Calculated properties

Crystal, Space group, Case, Method, Calculated electronic band gap [eV]
GdLi2Au3, P4/mmm, -, hybrid DFT (HSE06), 0.00
IrMn, P4/mmm, -, hybrid DFT (HSE06), 0.00
CuSiS2Se, C2/m, -, HSE12s, 0.00
Ru4RhNi, P3m1, at 2.5 GPa, AM05, 0.00